Na2LiMgB6C6 (P312) | PBEsol | shear modulus: 79 GPa | modulus of elasticity: 199 GPa
Ag4Pd4Au2Po4Te7 (R-3m) | r2SCAN+rVV10 | shear modulus: 13 GPa | modulus of elasticity: 36 GPa
Ba3PCl3 (Pm-3m) | r2SCAN+rVV10 | shear modulus: 18 GPa | modulus of elasticity: 46 GPa
LiCu6In3Hf2O12 (P-31m) | r2SCAN | shear modulus: 38 GPa | modulus of elasticity: 104 GPa
Hg3As4O8 (P21/c) | r2SCAN+rVV10 | shear modulus: 17 GPa | modulus of elasticity: 44 GPa
BaLaZnTl (F-43m) | r2SCAN | shear modulus: 18 GPa | modulus of elasticity: 46 GPa
NaLiPbSnBi6 (R3m) | r2SCAN+rVV10 | shear modulus: 18 GPa | modulus of elasticity: 45 GPa
calcium silicon nitride (P2_12_12_1) | r2SCAN | shear modulus: 86 GPa | modulus of elasticity: 214 GPa
Sc4TiTaMo4C10 (P-3m1) | r2SCAN | shear modulus: 165 GPa | modulus of elasticity: 408 GPa
Al3SbTe3 (Pmm2) | r2SCAN+rVV10 | shear modulus: 21 GPa | modulus of elasticity: 53 GPa
In3AlN4 (Cm) | r2SCAN+rVV10 | shear modulus: 67 GPa | modulus of elasticity: 176 GPa
Sr4Ti4O11 (Amm2) | r2SCAN | shear modulus: 93 GPa | modulus of elasticity: 234 GPa
AgMg4V3O12 (I-42d) | r2SCAN | shear modulus: 54 GPa | modulus of elasticity: 141 GPa
Li16Cu32GaGe3Si12 (Fmmm) | r2SCAN | shear modulus: 60 GPa | modulus of elasticity: 153 GPa
AlB2-type vanadium diboride | r2SCAN | shear modulus: 257 GPa | modulus of elasticity: 597 GPa [expt.: Young's modulus 510 GPa]
Li2VO3 (C2/m) | r2SCAN+U | shear modulus: 77 GPa | modulus of elasticity: 189 GPa
gold(I) iodide (Cmcm) | r2SCAN+D4 | shear modulus: 7 GPa | modulus of elasticity: 17 GPa
AgGeSbSe3 (Cc) | r2SCAN | shear modulus: 14 GPa | modulus of elasticity: 37 GPa
Sc3TiTa (Pnma) | r2SCAN | shear modulus: 34 GPa | modulus of elasticity: 88 GPa
Li2ZnTiO4 (Pmn21) | r2SCAN+U | shear modulus: 39 GPa | modulus of elasticity: 103 GPa
Sc2MoO6 (P2/c) | r2SCAN+U | shear modulus: 75 GPa | modulus of elasticity: 199 GPa
cubic perovskite potassium bismuthate | r2SCAN | shear modulus: 80 GPa | modulus of elasticity: 192 GPa
Na2LiBe2F7 (P-421m) | r2SCAN | shear modulus: 17 GPa | modulus of elasticity: 44 GPa
Os2TiAl (Fm-3m) | r2SCAN | shear modulus: 122 GPa | modulus of elasticity: 317 GPa